First-principles data

Compound  System  Functional  Remark  Result
FSG (SiOF) with 7 at.% F (modeled as Si36F8O68)  one Xe atom, bottleneck site of one supercell, within a ring formed by 10 Si and 10 O atoms, centred 1.17 Å from the closest atom of the undistorted network, shortest contact Xe···F = 2.80 Å  rev-vdW-DF2 on r2SCAN+rVV10 geometries  not checked against measurements; the glass is a bond-switching model  permeation energy barrier ΔE_perm (top of the easiest pathway through the glass, with the free gas as zero) 1.91 eV; activation energy for diffusion, from the most stable site to the top of the easiest path through the glass 2.14 eV
hydrogenated amorphous carbon (a-C:H) with 36% H (modelled as C96H54)  one He atom, at one cell's bottleneck, centred 1.68 Å from the nearest atom of the undisturbed glass, closest contact He to H 1.77 Å  rev-vdW-DF2 on r2SCAN+rVV10 geometries  not checked against measurements; the glass is a bond-switching model  permeation energy barrier ΔE_perm (top of the easiest pathway through the glass, with the free gas as zero) 0.51 eV; activation energy for diffusion, from the most stable site to the top of the easiest path through the glass 0.54 eV
hydrogenated amorphous silicon nitride (a-SiN:H, 20 at.% H, Si44N62H26 supercell)  one HF molecule  r2SCAN+rVV10  not checked against measurements; the glass is a bond-switching model; for the intact gas, which may also react with the glass; may be too low, as a cell with no path isn't counted; in some cells one of the path's saddles is unconfirmed, so the barrier may be too low  median percolation barrier for permeation through 3 glass cells, each measured from the free gas 0.19 eV; ZPE-corrected permeation barrier (highest point on the lowest-barrier path through the glass, relative to the free gas, median of 3 cells) 0.24 eV; diffusion energy barrier ΔE_diff (top of the easiest pathway through the glass, with the lowest-energy site as zero), median value for 3 cells 0.98 eV; median ZPE-corrected diffusion barrier over 3 cells, from the most stable site to the highest point of the easiest path through the amorphous network 0.96 eV
amorphous SiOCN containing 11 atomic percent hydrogen (modeled as Si40O40N18C10H14)  one Xe atom  PBE0-D3(BJ) on r2SCAN+rVV10 geometries  not checked against measurements; the glass is a bond-switching model  median percolation barrier for permeation through 5 glass cells, each measured from the free gas 2.13 eV; diffusion energy barrier ΔE_diff (top of the easiest pathway through the glass, with the lowest-energy site as zero), median value for 5 cells 2.56 eV
phosphosilicate glass with one P to eight Si (modelled as Si32P4O74)  one N2 molecule, at one cell's bottleneck, in a ring of 6 Si, 1 P and 7 O atoms, centred 1.99 Å from the nearest atom of the undisturbed glass, closest contact N to O 2.55 Å  rev-vdW-DF2 on r2SCAN+rVV10 geometries  not checked against measurements; the glass is a bond-switching model  permeation energy barrier ΔE_perm (top of the easiest pathway through the glass, with the free gas as zero) 1.25 eV; activation energy for diffusion, from the most stable site to the top of the easiest path through the glass 1.48 eV
methylated silica glass (SiCOH) with three Si atoms for every two methyl groups (simulation cell Si27C18O45H54)  one Xe atom, at the bottleneck of one simulation cell, centered 1.86 Å from the nearest atom of the unperturbed glass, shortest guest–host contact Xe···H 3.00 Å  r2SCAN on r2SCAN+rVV10 geometries  not checked against measurements; the glass is a bond-switching model; one of the path's saddles is unconfirmed, so the barrier may be too low; a lower path may be missing  permeation energy barrier ΔE_perm (top of the easiest pathway through the glass, with the free gas as zero) 0.79 eV; activation energy for diffusion, from the most stable site to the top of the easiest path through the glass 0.67 eV
amorphous SiO2 of low density  one CO2 molecule, at one cell's bottleneck, in a ring of 9 Si and 9 O atoms, centred 2.83 Å from the nearest atom of the undisturbed glass, closest contact C to O 2.89 Å  rev-vdW-DF2 on r2SCAN+rVV10 geometries  not checked against measurements; the glass is a bond-switching model  permeation energy barrier ΔE_perm (top of the easiest pathway through the glass, with the free gas as zero) -0.14 eV; activation energy for diffusion, from the most stable site to the top of the easiest path through the glass 0.22 eV
a-HfO2  one Kr atom, passing through a ring of 4 Hf and 4 O at one periodic cell's bottleneck, centred 1.99 Å from the nearest atom of the undisturbed structure, closest contact 2.47 Å between Kr of the gas and O of the glass  r2SCAN+rVV10  not checked against measurements; a learned potential made the glass; bonds of the glass change; a lower path may be missing  permeation energy barrier ΔE_perm (top of the easiest pathway through the glass, with the free gas as zero) 5.91 eV; activation energy for diffusion, from the most stable site to the top of the easiest path through the glass 3.85 eV; ZPVE contribution to the permeation energy barrier 0.03 eV
SiCO glass without hydrogen (carbon content 9 at.%, represented by Si42C10O64)  one H2 molecule, single-cell bottleneck in a ring containing 6 silicon, 1 carbon and 5 oxygen atoms, center-to-nearest-atom distance 1.72 Å in the pristine glass, closest approach 2.18 Å between H and O  r2SCAN+rVV10  not checked against measurements; the glass is a bond-switching model  permeation energy barrier ΔE_perm (top of the easiest pathway through the glass, with the free gas as zero) 1.00 eV; activation energy for diffusion, from the most stable site to the top of the easiest path through the glass 1.14 eV; ZPVE contribution to the permeation energy barrier 0.15 eV
Si40C44H60 model of a-SiC:H at 42 at% H  one Ne atom  PBE0-D3(BJ) on r2SCAN+rVV10 geometries  not checked against measurements; the glass is a bond-switching model  median percolation barrier for permeation through 5 glass cells, each measured from the free gas 0.89 eV; diffusion energy barrier ΔE_diff (top of the easiest pathway through the glass, with the lowest-energy site as zero), median value for 5 cells 0.92 eV
amorphous SiCN:H dielectric whose H atomic fraction is 39% (represented by Si36N22C28H54)  one H2 molecule  PBE0-D3(BJ) on r2SCAN+rVV10 geometries  not checked against measurements; the glass is a bond-switching model; in some cells what the saddle joins is unconfirmed, or the top is approximate, as no saddle converged  median percolation barrier for permeation through 5 glass cells, each measured from the free gas 0.07 eV; diffusion energy barrier ΔE_diff (top of the easiest pathway through the glass, with the lowest-energy site as zero), median value for 5 cells 0.22 eV
amorphous SiO2 (OH/Si = 1/6, modeled as Si36O75H6)  one CH4 molecule  rev-vdW-DF2 on r2SCAN+rVV10 geometries  not checked against measurements; the glass is a bond-switching model; in some cells counted from a lower form of the glass, or a lower path may be missing  median percolation barrier for permeation through 5 glass cells, each measured from the free gas 0.90 eV; diffusion energy barrier ΔE_diff (top of the easiest pathway through the glass, with the lowest-energy site as zero), median value for 5 cells 1.24 eV
CH2-bridged OSG (SiCOH) with CH2 at 25% of the bridging sites (modeled as Si32C16O48H32)  one Ne atom, at the diffusion bottleneck of one supercell, ring containing 8 Si, 2 C and 6 O, centred 1.51 Å from the nearest atom of the undistorted network, closest approach Ne···H 2.34 Å  rev-vdW-DF2 on r2SCAN+rVV10 geometries  not checked against measurements; the glass is a bond-switching model  permeation energy barrier ΔE_perm (top of the easiest pathway through the glass, with the free gas as zero) 0.33 eV; activation energy for diffusion, from the most stable site to the top of the easiest path through the glass 0.41 eV
amorphous SiBCN containing 8 atomic percent hydrogen (modeled as Si28B24N54C8H10)  one N2 molecule, at the bottleneck of one simulation cell, centered 1.69 Å from the nearest atom of the unperturbed glass, shortest guest–host contact N···H 1.77 Å  rev-vdW-DF2 on r2SCAN+rVV10 geometries  not checked against measurements; the glass is a bond-switching model; for the intact gas, which may also react with the glass; what the saddle joins is unconfirmed; the top is approximate, as no saddle converged  permeation energy barrier ΔE_perm (top of the easiest pathway through the glass, with the free gas as zero) 0.76 eV; activation energy for diffusion, from the most stable site to the top of the easiest path through the glass 1.06 eV
a-SiO_x with x = 1.5 (simulation cell: Si44O66)  one H2 molecule, passing through a ring of 8 Si and 6 O at one periodic cell's bottleneck, centred 2.05 Å from the nearest atom of the undisturbed structure, closest contact 2.05 Å between H of the gas and O of the glass  rev-vdW-DF2 on r2SCAN+rVV10 geometries  not checked against measurements; the glass is a bond-switching model  permeation energy barrier ΔE_perm (top of the easiest pathway through the glass, with the free gas as zero) 0.58 eV; activation energy for diffusion, from the most stable site to the top of the easiest path through the glass 0.72 eV
amorphous GeS2  one H2 molecule, at one cell's bottleneck, centred 2.27 Å from the nearest atom of the undisturbed glass, closest contact H to S 2.56 Å  PBE0-D3(BJ) on r2SCAN+rVV10 geometries  not checked against measurements; a learned potential made the glass; the top is approximate, as no saddle converged  permeation energy barrier ΔE_perm (top of the easiest pathway through the glass, with the free gas as zero) 0.25 eV; activation energy for diffusion, from the most stable site to the top of the easiest path through the glass 0.40 eV
OSG network (SiCOH) of composition Si22C22O33H66 with as many CH3 groups as silicon atoms  one Ar atom, at the bottleneck of one simulation cell, centered 1.81 Å from the nearest atom of the unperturbed glass, shortest guest–host contact Ar···H 2.67 Å  r2SCAN on r2SCAN+rVV10 geometries  not checked against measurements; the glass is a bond-switching model; the top is approximate, as no saddle converged  permeation energy barrier ΔE_perm (top of the easiest pathway through the glass, with the free gas as zero) 0.41 eV; activation energy for diffusion, from the most stable site to the top of the easiest path through the glass 0.47 eV
amorphous SiCN:H dielectric whose H atomic fraction is 21% (represented by Si46N32C26H28)  one Xe atom, at the diffusion bottleneck of one supercell, ring containing 11 Si, 5 C and 6 N, centred 1.83 Å from the nearest atom of the undistorted network, closest approach Xe···H 2.49 Å  r2SCAN+rVV10  not checked against measurements; the glass is a bond-switching model  permeation energy barrier ΔE_perm (top of the easiest pathway through the glass, with the free gas as zero) 1.62 eV; ZPVE contribution to the permeation energy barrier 0.01 eV
amorphous Si4O5N2  one Cl2 molecule, at one cell's bottleneck, in a ring of 6 Si, 1 N and 5 O atoms, centred 1.95 Å from the nearest atom of the undisturbed glass, closest contact Cl to O 2.65 Å  r2SCAN+rVV10  not checked against measurements; a learned potential made the glass; for the intact gas, which may also react with the glass  permeation energy barrier ΔE_perm (top of the easiest pathway through the glass, with the free gas as zero) 2.51 eV; activation energy for diffusion, from the most stable site to the top of the easiest path through the glass 3.02 eV; ZPVE contribution to the permeation energy barrier 0.05 eV